compound & space group & case & functional & result & experimental value \\
\hline
Mo1 O4 Sr2 & I4/mmm, No. 139 & on the lattice of Sr2VO4 & DFT-PBE & mean nearest-neighbor separation 2.096 Å; average Mo-site bond length (6 nearest neighbors) 1.976 Å & - \\
Hf2 In2 O7 & C2/m, No. 12 & +2.25% shear strain between [010] and [100] & DFT-PBE & mean nearest-neighbor separation 1.999 Å; minimum distance from In to its nearest neighbors 2.121 Å; maximum first-shell bond length around indium 2.331 Å & - \\
ordered Sn$_{0.5}$Ge$_{0.5}$ & Fmmm, No. 69 & +1.2% shear strain between [100] and [010] & DFT-r2SCAN & mean nearest-neighbor separation 2.700 Å; minimum distance from Ge to its nearest neighbors 2.580 Å; maximum first-shell bond length around germanium 2.821 Å & - \\
C40 NbSi$_{2}$ & P6$_{4}$22, No. 181 & -3.6% biaxial strain in the (0001) plane, other dimensions held & DFT-r2SCAN & mean nearest-neighbor separation 2.552 Å; minimum distance from Si to its nearest neighbors 2.538 Å; maximum first-shell bond length around silicon 3.254 Å & - \\
CuAu-ordered CuInSe$_{2}$ & - & +2% biaxial strain in the (001) plane, other dimensions held & DFT-r2SCAN & mean nearest-neighbor separation 2.509 Å; minimum distance from Se to its nearest neighbors 2.462 Å; maximum first-shell bond length around selenium 2.650 Å & - \\
O2 W1 & - & 2D sheet & DFT-r2SCAN & mean nearest-neighbor separation 2.044 Å; height difference Δz between the highest and lowest atoms 2.464 Å; cell length a 2.824 Å; average O-site bond length (3 nearest neighbors) 2.044 Å & - \\
ordered W$_{0.5}$Mo$_{0.5}$ & C2/m, No. 12 & +1.5% uniaxial strain along [010], other dimensions held & DFT-PBEsol & mean nearest-neighbor separation 2.718 Å; minimum distance from W to its nearest neighbors 2.719 Å; maximum first-shell bond length around tungsten 2.752 Å & - \\
Ge8 Pd5 Pt3 & Pm, No. 6 & +1% biaxial strain in the (100) plane, other dimensions held & DFT-PBE & mean nearest-neighbor separation 2.522 Å; minimum distance from Pd to its nearest neighbors 2.518 Å; maximum first-shell bond length around palladium 3.069 Å & - \\
zinc-blende BP & - & -4.5% uniaxial strain along [111], other dimensions held & DFT-PBEsol & mean nearest-neighbor separation 1.897 Å; minimum distance from P to its nearest neighbors 1.897 Å; maximum first-shell bond length around phosphorus 1.940 Å & - \\
B6 La1 & Pm$\bar{3}$m, No. 221 & on the lattice of SrB6 & DFT-PBEsol & mean nearest-neighbor separation 1.870 Å; average La-site bond length (24 nearest neighbors) 3.068 Å & - \\
B2 AuZn & Pm$\bar{3}$m, No. 221 & - & DFT-PBE & mean nearest-neighbor separation 2.762 Å; cell length a 3.189 Å; average Zn-site bond length (8 nearest neighbors) 2.762 Å & a = 3.151 Å (single crystal, 286 K, X-ray diffraction) \\
Cu2 Ge1 Hg1 S4 & I$\bar{4}$2m, No. 121 & on the lattice of Cu2FeGeS4 & DFT-PBEsol & mean nearest-neighbor separation 2.235 Å; average Hg-site bond length (4 nearest neighbors) 2.468 Å & - \\
ordered Cd$_{0.25}$Zn$_{0.75}$S & P3m1, No. 156 & +2.25% shear strain between [0001] and [11-20] & DFT-PBE & mean nearest-neighbor separation 2.376 Å; minimum distance from Zn to its nearest neighbors 2.349 Å; maximum first-shell bond length around zinc 2.393 Å & - \\
Ba2ZrTiO6 & P4mm & +3% biaxial strain in the (001) plane, other dimensions held & DFT-PBEsol & mean nearest-neighbor separation 2.164 Å; minimum distance from Zr to its nearest neighbors 2.068 Å; maximum first-shell bond length around zirconium 2.151 Å & - \\
Bi2 Pd1 Pt1 Y2 & R3m, No. 160 & +3.38% shear strain between [11-20] and [1-100] & DFT-PBEsol & mean nearest-neighbor separation 2.846 Å; minimum distance from Y to its nearest neighbors 2.841 Å; maximum first-shell bond length around yttrium 2.905 Å & - \\
LaNbO4 & P-4m2 & on the lattice of YNbO4 & DFT-PBEsol & mean nearest-neighbor separation 2.129 Å; average La-site bond length (4 nearest neighbors) 2.266 Å & - \\